First-principles data

HSE06 hybrid DFT predicts that a Ca substitutional on Zr (CaZr) in m-zirconium oxide (spin-polarized, total moment 0 μB at charge state 0 and 1 μB at charge state -1) (remark: one charge is never the lowest (negative U)) has a mass-weighted displacement ΔQ between the charge states (0/-1) of 6.96 amu^½ Å and a largest displacement of an atom between the charge states (0/-1) of 1.40 Å. HSE06 hybrid DFT gives an O vacancy near the interface of SiO2 on polar 4H-SiC surfaces (3.1 Å inside the amorphous SiO2 layer from interface 1, which it forms with the Si face ((0001)) of 4H-SiC, at a site with 2 bonds to Si) (remark: one site in one model; a metastable level; this method missed its lab check; includes rebonding) a mass-weighted displacement ΔQ between the charge states (+1/0) of 11.3 amu^½ Å. HISS predicts that a Ni substitutional (NiGe) in α-germanium (spin-polarized, total moment 1 μB at charge state -1 and 2 μB at charge state -2) (remark: the spin is unsure) has a mass-weighted displacement ΔQ between the charge states (-1/-2) of 2.44 amu^½ Å and a largest displacement of an atom between the charge states (-1/-2) of 0.09 Å. HISS predicts that the vacancy-Zr pair (VO–ZrHf) in monoclinic hafnium dioxide in P21/c (3-coordinate O site, mean O–Hf bond length 2.08 Å, spin-only moments 1 μB (charge +1) and 0 μB (charge 0), charge 0 in a higher-lying local minimum) has a mass-weighted displacement ΔQ between the charge states (+1/0) of 3.11 amu^½ Å and a largest displacement of an atom between the charge states (+1/0) of 0.17 Å.